{"formula": "MgCd2STe2", "sg": "Cm, #8", "case": "(010) slab, d_slab = 6.6 Å", "xc": "PBEsol", "IP [eV]": 5.63}